{"compound": "Sc5As3", "space_group": "P63/mcm", "system": "V_Sc^0 (15-fold site), scandium-rich, 48 atoms/cell", "method": "DFT (r2SCAN)", "formation energy [eV]": 2.05}
{"compound": "Zn5CdS5Se", "space_group": "R3", "system": "O_i^0, 24-atom host supercell, chemical potentials taken from the elemental phases", "method": "hybrid DFT (HSE06)", "remark": "doubtful: it includes the strain energy of another functional's geometry", "formation energy [eV]": 0.22}
{"compound": "SnHgCu2S2Te2", "space_group": "C2", "system": "V_Hg^0, 32-atom host supercell, chemical potentials taken from the elemental phases", "method": "DFT (r2SCAN)", "formation energy [eV]": 0.95}
{"compound": "BiBaSe3", "space_group": "P-1", "system": "Ba_i^0, 30-atom host supercell, chemical potentials taken from the elemental phases", "method": "r2SCAN+rVV10", "remark": "doubtful: it includes the strain energy of another functional's geometry", "formation energy [eV]": -1.44}
{"compound": "CuPdV3", "space_group": "I4mm", "system": "Cu_Pd^0, 25-atom host supercell, chemical potentials taken from the elemental phases", "method": "DFT (r2SCAN)", "formation energy [eV]": 0.70}
{"compound": "BaIr2Ga9", "space_group": "P6/mmm", "system": "neutral Ir vacancy, 24-atom cell, from the pure elements", "method": "DFT (r2SCAN)", "formation energy [eV]": 2.33}
{"compound": "MoTa2ZrS8", "space_group": "Pmm2", "system": "V_S^0 (next to 1 Ta and 2 Zr), 24-atom host supercell, chemical potentials taken from the elemental phases", "method": "DFT-PBEsol", "remark": "doubtful: it includes the strain energy of another functional's geometry", "formation energy [eV]": 2.26}
{"compound": "Sn2Ir2Ca", "space_group": "P4/nmm", "system": "Sn_Ir^0 (5-fold site), 30-atom host supercell, chemical potentials taken from the elemental phases", "method": "DFT (LDA)", "remark": "doubtful: it includes the strain energy of another functional's geometry", "formation energy [eV]": 0.32}
{"compound": "Pt9MnSc2", "space_group": "P4/mmm", "system": "O_i^0, 24-atom host supercell, chemical potentials taken from the elemental phases", "method": "vdW-DF-cx", "remark": "doubtful: it includes the strain energy of another functional's geometry", "formation energy [eV]": 0.78}
{"compound": "Ga2Al6N7P", "space_group": "P3m1", "system": "neutral Al vacancy (site 5 of 6), 48-atom cell, from the pure elements", "method": "r2SCAN+SOC", "remark": "doubtful: it includes the strain energy of another functional's geometry", "formation energy [eV]": 1.53}
{"compound": "InGa2AlO6", "space_group": "R-3", "system": "neutral O interstitial, 40-atom cell, from the pure elements", "method": "hybrid DFT (HSE06)", "remark": "doubtful: it includes the strain energy of another functional's geometry", "formation energy [eV]": 1.99}
{"compound": "Sn3Zn4AuSr2", "space_group": "P-4m2", "system": "V_Sn^0 (4-fold site), 30-atom host supercell, chemical potentials taken from the elemental phases", "method": "PET-OMat-S (machine-learned potential)", "formation energy [eV]": 0.96}
{"compound": "WSTe", "system": "S_W^0 (6-fold site) in a sheet, 36-atom host supercell, chemical potentials taken from the elemental phases", "method": "optB86b-vdW", "remark": "doubtful: it includes the strain energy of another functional's geometry", "formation energy [eV]": 4.36}
{"compound": "BaCo2P2O8", "space_group": "R-3", "system": "neutral O vacancy (4-fold site), 52-atom cell, from the pure elements", "method": "DFT-PBEsol", "remark": "doubtful", "formation energy [eV]": 4.31}
{"compound": "CuPt", "space_group": "I41/amd", "system": "V_Pt^0, platinum-rich, 32 atoms/cell", "method": "optB88-vdW", "remark": "doubtful: it includes the strain energy of another functional's geometry", "formation energy [eV]": 0.94}
{"compound": "TaLaN2O", "space_group": "Pbcm", "system": "V_La^0, 40-atom host supercell, chemical potentials taken from the elemental phases", "method": "r2SCAN+D3(BJ)", "formation energy [eV]": 10.32}